DFT results

gas-phase insertion reaction of SiCl2 with Ti(CH3)Cl3 giving Ti(SiCl3)(CH3)Cl2 by ωB97X-D3(BJ) => bond length r(Ti–Cl) (reactant 1, reacting bond) 2.17 Å, Ti–Cl Mayer bond order in the first reactant (reacting bond) 1.15, Hirshfeld atomic charge on titanium in reactant 1 0.45 e
reactant complex of the gas-phase abstraction TiCpCl3 + GeH3 → TiCpCl2 + GeH3Cl, spin multiplicity 2 by ωB97X-D3(BJ) => scissile Ti–Cl bond distance 2.21 Å, Mayer bond index of the Ti-Cl bond that the reaction cleaves 1.10, r(Ge–Cl) for the bond made in the reaction 3.51 Å, MBO of the Ge–Cl bond that forms in the reaction 0.03
the gas-phase ligand exchange TiHCpCl2 + SiH4 → TiH2CpCl + SiH3Cl by ωB97X-D3(BJ) => bond length r(Ti–Cl) (reactant 1, reacting bond) 2.21 Å, Ti–Cl Mayer bond order in the first reactant (reacting bond) 1.11, Hirshfeld atomic charge on titanium in reactant 1 0.33 e, d(Si–H) of the reacting bond in the second reactant 1.48 Å, Mayer bond order (MBO) of the reactive Si–H bond in the second reactant 0.96, Hirshfeld partial charge on the Si atom of the second reactant 0.29 e
the reactant complex of the gas-phase protolysis Ti(CH3O)2Cl2 + CH3OH → Ti(CH3O)3Cl + HCl, singlet by ωB97X-D3(BJ) => scissile Ti–Cl bond distance 2.29 Å, Mayer bond index of the Ti-Cl bond that the reaction cleaves 0.89, scissile H–O bond distance 0.97 Å, Mayer bond index of the H-O bond that the reaction cleaves 0.93, r(Ti–O) for the bond made in the reaction 2.22 Å, MBO of the Ti–O bond that forms in the reaction 0.34